* lattice diffusion of Ag in Cu: RPBE (remark: the same calculation in r2SCAN missed its lab check) relative stability of substitutional Ag (energy above the lowest-energy Ag state there) 0.00 eV, substitutional silver–copper vacancy pair energy relative to the most stable silver state there 0.87 eV